Computed values

When the (110) surface of Pd5Au4Bi (P4/mmm) (9.5 Å film) is calculated with GGA-PBEsol, the density of electronic states g(E) within roughly 0.2 eV on either side of the Fermi level is 0.612 states/eV per atom.
We ran r²SCAN on Ba5Ca (Amm2) and found that its heat of formation is 0.04 eV per atom.
We ran HSE on Co2 Ge1 La2 Pb3 Si2 (No. 5) and found that its theoretical E_g is 0.00 eV.
When Cr1 Rh1 Ti2(110) (No. 123) (10.6 Å thin film) is calculated with r²SCAN, the magnetization M is 0.45 μB/atom.
When Si-site Sn (site 2 of 3) in Fe6 Si6 Y1 (No. 191) (1 of 18 replaced) is calculated with r²SCAN, the a-axis lattice constant is 4.981 Å, the c-axis length is 7.995 Å, the mean dopant-site bond length (CN = 6) is 2.544 Å and the volume change per atom is 2.083 %.
When a neutral Ga vacancy (site 1 of 4) in GeGa4Se7 (Pc) (48-atom cell, from the pure elements) is calculated with GGA-PBEsol (remark: doubtful), the ΔE_f is 2.88 eV.
When Ga-site Al in Au6 Ba2 Ga1 Zn1 (No. 166) (1 of 4 replaced) is calculated with r²SCAN, the substitution energy E_sub is -0.43 eV.
When Nb2Te (C2/m) is calculated with GGA-PBEsol, the density of electronic states g(E) within roughly 0.4 eV on either side of the Fermi level is 0.625 states/eV per atom.
We ran optB88-vdW on Al1 Ba1 In2 Mn1 (No. 123) and found that its density of electronic states g(E) within roughly 0.4 eV on either side of the Fermi level is 0.532 states/eV per atom.
When Ag1 Sn1 Te3 Y1(001) (No. 11) (9.4 Å thin film) is calculated with HSE, the ionization potential is 5.52 eV.
We ran HSE on a neutral Ga monovacancy (site 2 of 2) in Ga1 In1 N2 (No. 9) (32-atom host supercell, chemical potentials taken from the elemental phases) (remark: doubtful: it includes the strain energy of another functional's geometry) and found that its ΔE_f is 7.62 eV.
When As-site Si in As2 Ba1 Ca1 (No. 187) (1 of 16 replaced) is calculated with PBEsol+D3 (remark: doubtful: the moment doesn't fit the electron count, so bands are partly filled on this k-mesh), the theoretical energy of the lowest unoccupied state relative to the highest occupied state is 0.000 eV.
When Ag1 Rh2 Zn3(010) (No. 65) (6.3 Å thin film) is calculated with rev-vdW-DF2, the E_vac − E_F is 5.02 eV.
We ran r²SCAN on Ba2 Se1 Te1 (No. 59) and found that its a-axis lattice constant is 4.826 Å, its cell length b is 6.880 Å, its c-axis length is 9.711 Å, its density ρ is 4.956 g/cc, its mean nearest-neighbour (NN) spacing is 3.358 Å and its avg. distance from Se to its 6 NNs is 3.371 Å.
We ran MVS on Al1 Fe1 Mn1(101) (No. 129) (10.7 Å thin film) and found that its magnetization M is 1.87 μB/atom.
We ran r²SCAN on Hf1 Mn2 Ti3(101) (No. 123) (5.7 Å thin film) (remark: doubtful) and found that its E_vac − E_F is 3.75 eV.
When the (101) surface of Pd5Ni (P4/mmm) (7.9 Å film) is calculated with HISS (remark: doubtful), the E_vac − E_F is 4.55 eV.
When the (100) surface of Pt3Si (Pnma) (11.0 Å film) is calculated with HSEsol, the E_vac − E_F is 5.08 eV.
When As4 Ga6 In1 P3 (No. 1) is calculated with GW (G0W0 from HSE06), the theoretical widest band gap in the vicinity of the Fermi level is 1.605 eV and the theoretical energy of the lowest unoccupied state relative to the highest occupied state is 1.605 eV.
We ran GAM on a neutral Ag-on-Au antisite in Mg2Au4AgZn (P4/mmm) (32-atom cell, from the pure elements) (remark: doubtful: it includes the strain energy of another functional's geometry) and found that its ΔE_f is 0.35 eV.
When Mn-site Cr in F1 H4 Mn1 O5 P1 (No. 2) (1 of 4 replaced) is calculated with r2SCAN+rVV10, the total magnetization of the cell is 19 μB and the maximum site-projected spin moment is 4.425 μB.
We ran DFT-LDA on neutral Si on the Ni site (site 1 of 3) in Al1 Ca2 Ni4 Si3 (No. 115) (30-atom supercell) and found that its density of electronic states g(E) within roughly 0.4 eV on either side of the Fermi level is 0.549 states/eV per atom.
We ran r2SCAN+SOC on In3 Li1 Na2 Nb3 Rh3 (No. 44) and found that its mixing energy relative to LiNbRhIn and NaNbRhIn in the F-43m structure is 4.607 meV/atom.
When As substituting for Te (site 4 of 8) in Mg3Cd5Te8 (Pm) (1 in 16) is calculated with GGA-PBEsol, the substitution energy E_sub is 1.67 eV.